DFT results

Formula; Space group; Case; Theory; Remark; Result
the gas-phase reaction Si3H8 → SiH3SiH2 + SiH3; -; -; optB88-vdW//PBE0-D3(BJ); not checked against measurements; reaction enthalpy Δ_rH at T = 298 K 294.6 kJ/mol
gas-phase reaction ZnH2 + NH3 → ZnH(NH2) + H2; -; -; ωB97M(2)//PBE0-D3(BJ); "not checked against measurements; the barrier from the reactants' complex may be much higher"; one-step barrier height in enthalpy at 298 K with respect to the free reactants 102.8 kJ/mol
initially bare wurtzite ZnO(10-10), after adsorbing 0.7 HF per nm²; -; 1.34 nm² cell; r2SCAN+rVV10; from a provisional projection; "baseline mean ICOHP per surviving Zn–O back bond, prior to modification, surface Zn that goes on to bond 1 added F -2.41 eV; ICOHP_avg,after of retained Zn–O back bonds for surface Zn coordinated by 1 added F -1.95 eV"
gaseous [(CuCl)2]⁺; -; doublet, cation of: copper monochloride dimer; ωB97X-D3(BJ); -; "harm. freq. (mode 1/6, ascending) 71 cm⁻¹; harm. freq. (mode 2/6, ascending) 153 cm⁻¹; harm. freq. (mode 3/6, ascending) 208 cm⁻¹; harm. freq. (mode 4/6, ascending) 265 cm⁻¹; harm. freq. (mode 5/6, ascending) 356 cm⁻¹; harm. freq. (mode 6/6, ascending) 361 cm⁻¹"
AlH(CH3)F adsorbed on IrAl(110) exposing both Al and Ir atoms; -; -; rev-vdW-DF2; "this method missed its lab check; a bond is so stretched that an adsorbate may be little more than its pieces"; "adsorption energy, with more negative values meaning stronger binding -3.16 eV; formation energy relative to Al(s), CH4(g), HF(g) and H2(g) -3.44 eV"
reaction of adsorbed SiN(CH3)2 with adsorbed H to give adsorbed HN(CH3)2 and adsorbed Si on the Si-terminated (112) surface of tetragonal WSi2; -; -; RPBE//rev-vdW-DF2; "the saddle is only one stage's, and another may be higher; DFT didn't follow the whole path"; ΔE‡ from the separately adsorbed reactants 1.10 eV
amorphous Al2O3 with 7.2 OH per nm²; -; "reaction O-H* + Ru(EtCp)2 → O-Ru(EtCp)* + EtCpH (Ru(EtCp)2 = bis(ethylcyclopentadienyl)ruthenium) at a full inhibitor layer of acetylacetone (enol) (bound by Hacac + OH* → C5H7O2* + H2O; 3.6 per nm²), 1.11 nm² cell, gas at 10 Pa"; transition-state theory on optB88-vdW//r2SCAN+rVV10; "not checked against measurements; crowded by its periodic images; from a constrained structure, not a true saddle; one patch of a glass that a learned potential made; the slab has a lower form; with estimated vibrations"; log10 of the surface reaction rate constant relative to the adsorbed state, k in s⁻¹, T = 250 °C -31.1
dissociative electron attachment to gas-phase CCl3I yielding CCl2I⁻ + Cl; -; -; PBE0-D3(BJ)//ωB97X-D3(BJ); not checked against measurements; thermochemical threshold E_th(0 K) 0.74 eV
bare RuAl(110); -; "surface Al atom (bonded to 6 Ru and 4 Al, and to Cl of the adsorbate; 0.1 Å below the adsorbate-free surface's top heavy atom; one of 3 alike) beside reacted Si2Cl6 (split into Cl3Si2 (on Ru) and 3 × Cl (on Al and Ru)), coverage 1.00 per nm²"; r2SCAN ΔSCF on r2SCAN+rVV10 geometries; "its lab check passed, but had no case like this; its calibration, in a metal, may not carry over; other products may be lower"; binding energy of the Al 2p3/2 photoemission line (zero at the Fermi level, calibrated using one measured line) 72.24 eV
splitting of Ir(PF3)2* into co-products Ir(PF3)* and PF3* on the (111) face of iridium; -; -; r2SCAN+rVV10//rev-vdW-DF2; this method puts whole depositions too far uphill; ΔE_rxn (species adsorbed separately) -0.03 eV
a-InGaO (In:Ga = 2:1); -; "O atom (bonded to 2 In and 2 Ga; to 1 In and 2 Ga without the defect; 3.48 Å from the defect) at interstitial H (charge -1; as a hydroxyl; nearest metals Ga at 2.3 Å, In at 2.6 Å, Ga at 2.7 Å, In at 3.0 Å and Ga at 3.5 Å)"; r²SCAN; "not checked against measurements; a learned potential made the glass; it may ionize in a larger cell; metals trap two of the electrons, and in HSE06 such forms are almost never as stable as charge +1; includes a lasting rearrangement of the glass; without the cell's charged background, about 0.2 eV higher per unit of positive charge; with the core hole its sign may differ"; "initial-state O 1s core-level binding energy shift relative to the O average in the defect-free film 0.59 eV; O 1s binding energy shift in the initial-state approximation, relative to the same atom without the defect 0.12 eV"
amorphous In-Ga-Zn oxide (In:Ga:Zn = 5:1:6); -; In atom (bonded to 5 O at 2.08 to 2.31 Å), defect-free, quenched sample 4; LAK on r2SCAN geometries; "such values missed their lab check, which had only other elements; a learned potential made the glass; the sign means little, as η is near 1"; ¹¹⁵In quadrupolar coupling constant C_Q -250 MHz
3C-SiC; F-43m; vacancy of C, 3C polytype, charge +1, spin 1/2, about Cs symmetry, nucleus: Si with 4 C at 1.87 to 1.88 Å, 4.5 Å from the atom with the most spin, mean of 4 alike; HSE06; the isotropic part lacks core polarization; "isotropic hyperfine interaction with the ²⁹Si nucleus -10.4 MHz; ²⁹Si anisotropic hyperfine parameter b (with A∥ = a + 2b) -0.54 MHz"
an isolated pair of neutral In and I atoms; -; lowest electronic state found, head-on collision, by centre-of-mass energy; scalar-relativistic PBE0; not checked against measurements; "internuclear separation at closest approach for E = 1 eV 2.052 Å; internuclear separation at closest approach for E = 3 eV 1.968 Å; internuclear separation at closest approach for E = 10 eV 1.787 Å; internuclear separation at closest approach for E = 30 eV 1.546 Å; internuclear separation at closest approach for E = 100 eV 1.251 Å; internuclear separation at closest approach for E = 300 eV 1.000 Å"
fluorite calcium fluoride; -; vanadium dopant on a Ca site, under the most favourable growth conditions for the dopant, Δμ_V = 0 eV and Δμ_Ca = -3.54 eV relative to the elemental phases; r2SCAN with HSE06 band edges; "an unsure finite-size correction; not checked against measurements"; "formation energy (charge +3, Fermi level at VBM) -8.50 eV; formation energy (charge -3, Fermi level at VBM) 28.21 eV"
amorphous In-Ga-Zn oxide (In:Ga:Zn = 1:2:1); -; "O atom (bonded to 2 Ga and 1 Zn; 3.54 Å from the defect) at an O vacancy holding one H (charge +1; as H on metal; the missing O was bonded to 1 In, 1 Ga and 1 Zn; nearest metals Ga at 1.8 Å, In at 2.1 Å, Zn at 2.5 Å, Ga at 2.8 Å and Zn at 3.4 Å)"; r²SCAN; "not checked against measurements; a learned potential made the glass; without the cell's charged background, about 0.2 eV higher per unit of positive charge; with the core hole its sign may differ"; "initial-state O 1s core-level binding energy shift relative to the O average in the defect-free film 0.26 eV; O 1s binding energy shift in the initial-state approximation, relative to the same atom without the defect 0.10 eV"
ZnO (P63mc) with Ta on 2.78% of the Zn sites (1.2×10²¹ cm⁻³); -; periodic array of neutral dopants, at the undoped r2SCAN lattice, site symmetry 3m, no spin-orbit coupling; LAK on r2SCAN geometries; "not checked against measurements; its carriers are neither clearly free nor bound"; "doped-to-undoped conduction band velocity ratio at the filling level for one electron per dopant, corrected for supercell band folding 0.82; unfolded CB spectral weight at E_F assuming 1 e⁻ per dopant 65 %; projection of the conduction band onto Ta atoms at the Fermi energy for one electron per dopant atom 2.5 %; conduction-band character from the original atom on the dopant site before substitution, at the one-electron-per-dopant Fermi level 1.2 %"
w-Al0.83Sc0.17N:Y with Y at 16.7% of cation sites; -; fully relaxed, one Al32Sc8Y8N48 SQS, uniform switching through the layered hexagonal (P6_3/mmc) structure; LDA; not checked against measurements; "ΔE_sw (switching barrier) 106.4 meV per formula unit; reaction energy of polarization switching, E_final − E_initial, without dopant rearrangement -10.3 meV per formula unit"
the aqueous cleavage of the Si-Br bond of Si(SiH3)3-Br (a cluster model of silicon after a halogen's etch) by HF; -; 1 further explicit water, etchant at 1 mol/L, associative path; DLPNO-CCSD(T)/CBS//B3LYP-D4 plus ωB97M-V/SMD solvation; "this method missed its lab check; the change with temperature is unreliable; rough, as its top isn't a saddle"; log10 of the Eyring rate constant per bond (s⁻¹) at 80 °C and 1 M etchant -2.4
one W atom on free-standing graphene with a divacancy rebuilt as three pentagons and three heptagons; -; -; r2SCAN+rVV10; this method missed its lab check; "binding energy at the most stable site, relative to the free atom (positive = bound) 2.97 eV; transition-state energy for penetration relative to the free atom -0.35 eV; energy at the most stable site relative to bulk W 5.39 eV; transition-state energy of through-layer migration, bulk tungsten as reference 8.01 eV; energy change from an adatom on the pristine sheet to the most stable site -2.38 eV; transition-state energy of through-layer migration, adatom on the pristine layer as reference 0.24 eV"
gas-phase ligand exchange Al(CH3CH(CH3)O)(CH3)2 + SiH3N(CH3)2 → Al(CH3CH(CH3)O)(N(CH3)2)(CH3) + SiH3CH3; -; -; ωB97M-V//ωB97X-D3(BJ); not checked against measurements; activation enthalpy at 298 K relative to the separated reactants on the singlet surface 8.8 kJ/mol
Sc-doped rutile TiO2 (3 Sc on Ti sites and 1 on interstitial sites per 12 f.u.); -; relaxed to zero stress, lowest-energy configuration sampled, SG P1; r2SCAN+rVV10; "not checked against measurements; the rutile cell can't hold a distortion that may lower it"; "average Ti bond length 1.928 Å; shortest bond distance involving titanium 1.751 Å; effective number of nearest neighbors around Ti 5.1; max. Ti displacement from ideal site 0.41 Å; average Sc bond length 2.087 Å; shortest bond distance involving scandium 1.957 Å"
S substituting for Al at the metastable form of the coincidence interface of Al3Sc(111) with N-terminated wurtzite AlN(000-1); -; one solute atom per 1.16 nm², with AlN strained 3.2% and 3.2% to fit a 4:13 surface-cell match at 13.9° rotation; RPBE; "the same calculation in r2SCAN missed its lab check; an idealized interface, with no sites tried inside the AlN; the clean interface may be only metastable; the fracture surfaces are metastable; the conductor would break within itself first"; Rice-Wang ΔW_sep per solute, solute retained on the cleaved Al3Sc surface (< 0 embrittling) -1.25 eV
bare W(110); -; "reaction TaCl5 → TaCl4* + Cl* at a full inhibitor layer of (dimethylamino)trimethylsilane (bound by SiMe3(NMe2) → SiC5H14N* + ½ H2; 2.0 per nm²), less one molecule per cell,, 1.48 nm² cell"; r2SCAN+rVV10; not checked against measurements; "TS energy relative to separated reactants -4.27 eV; barrier height measured from the adsorbed state 0.88 eV; adsorbed-product state energy with respect to the isolated reactants -5.48 eV"
AlEt3 adsorbed on Si(111), with one CH3 on each top Si atom; -; adsorbed as the whole molecule, 0.87 per square nanometre; r2SCAN+rVV10; "not checked against measurements; counts from the monomer, though the vapour can be largely dimers"; E_ad (negative values indicate attraction to the surface) -0.60 eV
Al-terminated Al3Ta(110) with an adlayer of (CH3)3CN; -; 1.86 nm² of surface per periodic cell; r2SCAN+rVV10//rev-vdW-DF2; not checked against measurements; "average formation energy ΔE_form per adsorbed species at 0.5 adsorbates/nm², with gaseous CH4, NH3 and H2 as references 1.91 eV; average formation energy ΔE_form per adsorbed species at 1.1 adsorbates/nm², with gaseous CH4, NH3 and H2 as references 1.88 eV; average formation energy ΔE_form per adsorbed species at 1.6 adsorbates/nm², with gaseous CH4, NH3 and H2 as references 1.96 eV; average formation energy ΔE_form per adsorbed species at 2.2 adsorbates/nm², with gaseous CH4, NH3 and H2 as references 2.00 eV; average formation energy ΔE_form per adsorbed species at 2.7 adsorbates/nm², with gaseous CH4, NH3 and H2 as references 2.05 eV; average formation energy ΔE_form per adsorbed species at 3.2 adsorbates/nm², with gaseous CH4, NH3 and H2 as references 2.22 eV"
adsorbed Ni atom (Ni_ad) on free-standing monolayer 1T-ZrS2; -; -; HSE06; -; "stable charge state at midgap Fermi level 1 e; most positive stable charge state 2 e; lower end of the range of stable charges 0.00 e"
unpassivated clean GaN(11-20) surface; -; reaction Be (adatom) + Ga (top layer) → Be (top layer) + Ga (adatom) (an adatom's exchange into the top layer), cell cross-section 1.14 nm² parallel to the surface; transition-state theory on r2SCAN+rVV10; not checked against measurements; "decadic logarithm of the kinetic constant for passing over the barrier, k in s⁻¹, at 700 °C 9.2; decadic logarithm of the kinetic constant for passing over the barrier, k in s⁻¹, at 900 °C 9.9; decadic logarithm of the kinetic constant for passing over the barrier, k in s⁻¹, at 1100 °C 10.3"
amorphous InGaZnO4 with an amorphous HfO2 overlayer; -; "O vacancy with added 2 F (charge 0; 0.8 Å into the amorphous HfO2 from the interface; nearest its centre are O at 0.8 Å, Hf at 1.8 Å and F at 1.8 Å) in a stack"; PBEsol on HSE06 geometries; "atoms' shifts narrowly missed their lab check; one small model of the interface; includes a wider rearrangement of the stack; atoms move off their sites"; "defect-induced initial-state ΔE_B(O 1s) for one atom at a distance of 0.8 Å from the defect center -0.63 eV; defect-induced initial-state ΔE_B(Hf 4f) for one atom at a distance of 1.8 Å from the defect center -0.20 eV; defect-induced initial-state ΔE_B(Zn 2p) for one atom at a distance of 2.1 Å from the defect center 0.18 eV; defect-induced initial-state ΔE_B(O 1s) for one atom at a distance of 2.2 Å from the defect center 0.52 eV; defect-induced initial-state ΔE_B(Hf 4f) for one atom at a distance of 2.7 Å from the defect center -0.14 eV; defect-induced initial-state ΔE_B(O 1s) for one atom at a distance of 2.9 Å from the defect center -0.24 eV"
bixbyite In2O3; Ia-3; Zn on In's site, charge +1, spin 1, on the In site with 6 O at a mean 2.19 Å, about C2 symmetry, nucleus: In with 6 O at 2.15 to 2.26 Å, 2.26 Å from the atom with the most spin, mean of 2 alike; r2SCAN on HSE06 geometries; "a lower, rearranged state exists; the isotropic part lacks core polarization"; "isotropic part of the ¹¹⁵In hyperfine interaction -35.6 MHz; axial hyperfine parameter b for indium-115 (with A∥ = a + 2b) -1.03 MHz"
process ZrHCl3(g) + e⁻ → ZrHCl2(g) + Cl⁺(g) + 2e⁻; -; -; r2SCAN-D4//ωB97X-D3(BJ); not checked against measurements; thermochemical threshold E_th(0 K) 18.16 eV
gas-phase reaction Si2H6 → SiH3SiH2 + H; -; -; ωB97M-V//PBE0-D3(BJ); not checked against measurements; reaction enthalpy Δ_rH at T = 298 K 374.2 kJ/mol